Simulation summary

crystal, symmetry, system, theory, remark, substitutional energy [eV]
MoSi2-type Au2Al, I4/mmm, "Ge substituting for Al, 1 in 16", PET-OMat-S (machine-learned potential), -, 1.28
cubic LaYIrZn, "F4̄3m, no. 216", "lutetium at the lanthanum position, 1/8 substitution", LDA, doubtful: it includes the strain energy of another functional's geometry, -0.60
A15 Cr₃Rh, -, "ruthenium at the rhodium position, 1/8 substitution", GAM, doubtful: it includes the strain energy of another functional's geometry, -0.04
rhombohedral GeSi₁₂C, "R3m, no. 160", "indium at the germanium position, 1/4 substitution", r²SCAN+SOC, doubtful: it includes the strain energy of another functional's geometry, 1.46
orthorhombic zinc germanium nitride, "Pna2₁, no. 33", "silver at the zinc position, 1/8 substitution", HSE06, doubtful: it includes the strain energy of another functional's geometry, 4.10
thortveitite (scandium disilicate), "C2/m, no. 12", "ruthenium at the scandium position, 1/8 substitution", HSE06, -, 8.26
hexagonal Nb₃GaC₂, "P6₃/mmc, no. 194", "lead at the gallium position, 1/8 substitution", HSE06, -, 1.40
triclinic Ga₈Te₂Se₅S, "P1, no. 1", "arsenic at the tellurium position (site 2 of 2), 1/4 substitution", SOGGA, doubtful: it includes the strain energy of another functional's geometry, 0.63
triclinic Mo₄Se₅Te₃, "P1, no. 1", "phosphorus at the tellurium position (site 1 of 3), 1/6 substitution", rVV10, doubtful: it relaxed to a cell whose proportions differ from the given one's by over 8%, 0.36
tetragonal SrPdSn₃, "I4mm, no. 107", "barium at the strontium position, 1/5 substitution", optB88-vdW, doubtful: it includes the strain energy of another functional's geometry, -0.45
rhombohedral Ba₂Pt₆GaGe, "R3̄m, no. 166", "potassium at the barium position, 1/6 substitution", PET-OMat-S (machine-learned potential), -, 1.71
Hf5Zr2C3N4, Cm, "O substituting for N (site 3 of 4), 1 in 12", TM, doubtful: it includes the strain energy of another functional's geometry, -1.61
MAX-phase Ti₂GaN, -, "tin at the titanium position, 1/16 substitution", OFR2, doubtful: it includes the strain energy of another functional's geometry, 4.47
tetragonal RhNi₂Al₃, "P4/mmm, no. 123", "lithium at the nickel position, 1/8 substitution", SevenNet-0 (machine-learned potential), -, 0.82
chalcopyrite cadmium tin arsenide, "I4̄2d, no. 122", "magnesium at the cadmium position, 1/8 substitution", r²SCAN+rVV10, doubtful: it includes the strain energy of another functional's geometry, -0.89
orthorhombic Zr₃InC, "Cmcm, no. 63", "gallium at the indium position, 1/6 substitution", HSE06, -, -0.39
tetragonal Pt₄AgTe₈, "I4̄m2, no. 119", "chlorine at the tellurium position (4-fold site), 1/16 substitution", LAK, doubtful: it includes the strain energy of another functional's geometry, -0.63
monoclinic barium tellurate (BaTeO₄), "P2₁/c, no. 14", "hydrogen at the oxygen position (site 3 of 4), 1/32 substitution", r²SCAN, -, 3.64
Ag5Cu, P-3m1, "Pt substituting for Cu, 1 in 4", rev-vdW-DF2, doubtful: it includes the strain energy of another functional's geometry, -0.40
cubic ScTaCr₄, "F4̄3m, no. 216", "hafnium at the scandium position, 1/4 substitution", PBEsol, -, -0.63
AlB2-type niobium diboride, -, "platinum at the niobium position, 1/8 substitution", vdW-DF-C09, doubtful: it includes the strain energy of another functional's geometry, 4.10
tetragonal Sr₂Pt₄Zn₃In, "P4̄m2, no. 115", "gallium at the indium position, 1/4 substitution", r²SCAN+D3(BJ)-ATM, -, -0.38
trigonal HfOsP, "P31m, no. 157", "arsenic at the phosphorus position (next to 6 Hf and 3 Os), 1/9 substitution", SCAN+rVV10, doubtful: it includes the strain energy of another functional's geometry, 0.93
tetragonal ScPd₅Te, "P4/mmm, no. 123", "chlorine at the tellurium position, 1/4 substitution", r²SCAN, -, 0.99